According to r2SCAN+rVV10, SnBrCl in No. 62 has a heat of formation of -1.0 eV/atom.